Computed values

## Ba2SnO4 (Pbam), Ga substituting for Sn, 1 in 4
PBE results
computed largest Eg near the Fermi energy: 2.454 eV
computed gap between the highest occupied and lowest unoccupied levels: 0.000 eV

## hcp silver (P6_3/mmc, No. 194), (0001) surface plane, 7.0 Å thick layer
PBE+D3(BJ) results
remark: doubtful: the k-mesh, or the interpolation on it, may be too coarse
electron work function: 4.62 eV
measured: Ag (fcc, Fm-3m): work function 4.26 eV

## ZrWN2O2 (C2/m, No. 12)
BLYP results
remark: doubtful
orientationally averaged effective hole mass (harmonic average): 2.201 m₀

## cobalt ditelluride (Pnnm, No. 58), Zn_Co, 1 of 8 replaced
AM05 results
remark: doubtful: it includes the strain energy of another functional's geometry
substitution energy: 0.76 eV

## Zr3NbN4 (Cmmm), neutral N vacancy (next to 1 Nb and 5 Zr), 32-atom cell
r²SCAN+rVV10 results
D(E) averaged from about 0.4 eV below to about 0.4 eV above EF: 0.344 states/eV per atom

## ordered Sc0.8In0.2N (C2/m, No. 12), (100) surface plane, 18.4 Å thick layer
B3LYP+D3(BJ) results
computed bandgap energy: 0.85 eV

## AgCuNiSn (F-43m)
MACE-MPA-0 (machine-learned potential) results
remark: without LO-TO splitting
highest optical phonon frequency at Γ: 161 1/cm

## zinc-blende gallium phosphide (F-43m, No. 216)
LDA results
computed bandgap energy: 1.43 eV
measured: band gap 2.25 eV (zincblende, indirect)

## TiNbGa2 (Pmmm, No. 47)
rev-vdW-DF2 results
E_form: -0.38 eV per atom

## BaAl5O9 (P63/mmc)
PBE results
cell parameter a: 5.702 Å
c-axis length: 13.51 Å

## ZrMoN2 (P-6m2, No. 187), (11-20) surface plane, 4.5 Å thick layer
PBE results
D(E) averaged from about 0.2 eV below to about 0.2 eV above EF: 0.604 states/eV per atom

## YSc4N5 (C2/m, No. 12), (100) surface plane, 9.4 Å thick layer
HSE06 results
electron affinity (EA): 2.91 eV

## RuPtCu2Al4 (Cmm2, No. 35)
PET-OMat-S (machine-learned potential) results
Voigt–Reuss–Hill shear modulus: 80.87 GPa
Hill Young's modulus EH: 207.5 GPa
ν_VRH: 0.283

## Li2GaAlO4 (C2/m), (010) surface, 4.3 Å film
revPBE+D3(BJ) results
ionization potential: 5.25 eV

## ScAg2Al (Fm-3m, No. 225), neutral V_Ag, 32-atom host supercell, chemical potentials taken from the elemental phases
PBE results
remark: doubtful: it includes the strain energy of another functional's geometry
defect formation energy: 0.64 eV

## ordered Cd0.5Mg0.5Te (P3m1, No. 156), (11-20) surface plane, 7.0 Å thick layer
PBE results
surface energy: 0.24 J m⁻²

## ZrMoTe4 (P21/m)
r²SCAN results
remark: doubtful: it includes the strain energy of another functional's geometry
E_form: -0.60 eV per atom

## rock-salt magnesium sulfide, (001) surface plane, 15.5 Å thick layer
LDA results
remark: doubtful: it includes the strain energy of another functional's geometry
surface energy: 0.59 J m⁻²

## tin monoxide (Pmn2_1, No. 31), 2D form, 4 layers thick
LDA results
electron affinity (EA): 3.64 eV
measured: SnO (P4/nmm): electron affinity 3.8 eV (printed film about 4 nm thick, UPS)

## ordered Sn0.5Si0.5HfO4 (Imm2, No. 44)
SevenNet-l3i5 (machine-learned potential) results
Voigt–Reuss–Hill shear modulus: 93.09 GPa
Hill Young's modulus EH: 242.1 GPa
frequency of the highest optical mode at Γ in the computed cell: 808.2 1/cm
excess enthalpy over a mechanical mixture of Immm SnSi3O8 and Immm SnHf3O8: 61.45 meV per atom
ν_VRH: 0.300
longitudinal wave speed cL in a polycrystal: 6.548 km/s

## Y3Ag2, thin (100)-oriented layer, approx. thickness 8 Å, Li instead of the outermost Ag
PBE results
electron work function: 3.21 eV

## ZnIn2Te2Se2 (Fmm2, No. 42)
PBE+D3(BJ) results
remark: doubtful
me*: 0.08 m₀

## HfSnSi2O8 (I-4m2)
SevenNet-0 (machine-learned potential) results
V/N: 11.1 Å^3/atom

## MoGeSi (I4mm, No. 107)
PBEsol results
V/N: 14.1 Å^3/atom

## AlN (Fm-3m), (001) surface, 10.1 Å film
PBEsol results
surface energy: 1.55 J m⁻²

## zinc-blende InAs (F-43m), neutral As interstitial, 32-atom cell, As-rich
PET-OMat-S (machine-learned potential) results
defect formation energy: 2.32 eV

## NaSbTe2 (R-3m), neutral Sb vacancy, 28-atom cell
PBEsol results
average outward movement of the atoms coordinating the defect site: 0.054 Å
maximum atomic displacement in the host lattice: 0.091 Å

## Na2CdSi (F-43m, No. 216)
PBE results
cell parameter a: 6.967 Å
density ρ: 3.663 g/cm^3
average nearest-neighbor distance ⟨dNN⟩: 3.017 Å
smallest interatomic separation: 3.017 Å

## W2Mo2S7Te (P3m1), Cl substituting for S (site 5 of 7), 1 in 21
r²SCAN results
remark: doubtful: it includes the strain energy of another functional's geometry
substitution energy: 1.48 eV

## Sc2GaAl3N6 (C2/m, No. 12), (100) surface plane, 13.6 Å thick layer
PBE results
average nearest-neighbor distance ⟨dNN⟩: 2.028 Å
slab thickness between the outermost nuclei: 12.16 Å
smallest interatomic separation: 1.911 Å

## Mg5ZnO6 (C2/m, No. 12)
PET-OMAD-S (machine-learned potential) results
V/N: 9.4 Å^3/atom

## hafnium ditelluride, neutral V_Hf in a sheet, 36-atom simulation cell
PBEsol results
electron work function: 5.16 eV